tetragonal HfTiVN3 (space group I4mm), (001)-plane biaxial strain: -1.2%; GGA-PBEsol; cell parameter a 2.995 angstrom; c-axis lattice parameter 12.99 angstrom; mass density 9.097 g/cm^3; avg. NN distance rNN 2.052 angstrom; smallest first-neighbour distance of titanium 1.996 angstrom; largest Ti–ligand distance in the first coordination shell 2.313 angstrom
trigonal YLuO3 (space group P3m1); GGA-PBE; cell parameter a 3.637 angstrom; c-axis lattice parameter 5.864 angstrom; mass density 7.708 g/cm^3; avg. NN distance rNN 2.258 angstrom; smallest first-neighbour distance of lutetium 2.172 angstrom; largest Lu–ligand distance in the first coordination shell 2.270 angstrom